[MACE-MPA-0 (machine-learned potential)] Ba₃O₉TaTi₂ (space group P4/mmm) (remark: without LO-TO splitting): maximum zone-center phonon frequency (no LO-TO splitting) = 555 1/cm
[Stillinger-Weber (force field)] HgZnSeTe (space group R3m) (remark: without LO-TO splitting): maximum zone-center phonon frequency (no LO-TO splitting) = 291 1/cm
[PBEsol] ordered Cd₀.₅Zn₀.₅O (space group P3m1), -2% biaxial strain in the (0001) plane (remark: without LO-TO splitting): maximum zone-center phonon frequency (no LO-TO splitting) = 555 1/cm
[PBEsol] CsGe₂I₆Rb (space group Pm) (remark: without LO-TO splitting): maximum zone-center phonon frequency (no LO-TO splitting) = 184 1/cm